First-principles data

[HSE06@PBE] Sn2BiTaO6 in Fm-3m, #225: calculated VBM–CBM gap = 1.33 eV